crystal; space group; method; real part of the dielectric function at 633 nm; imaginary part of the dielectric constant at a wavelength of 633 nm
Ba2Pd2Ga; Fdd2; r²SCAN; -4.8; 12
Fe5Al2; R-3m; r²SCAN; -3.7; 17
Heusler ScPt2Al; -; r²SCAN; -9.3; 4.5
Y4PtPSe2; P2/m; r²SCAN; 4.2; 3.2
NdNiGe3; Cmmm; r²SCAN; 1.4; 22
Ba2Cu; I4/mmm; r²SCAN+rVV10; -3.4; 6.4
CaY5Pd6; Immm; r²SCAN; -8.0; 9.1
Zr3SnB; Cmcm; r²SCAN; 5.0; 17
Ir5In2B4; Cm; r²SCAN; 10; 17
Zr2PtGa8; P4/mmm; r²SCAN; -3.1; 19
Ti3RhIr2; P4/mmm; r²SCAN; 9.9; 24
V2NiGa; P4/mmm; r²SCAN; 1.7; 25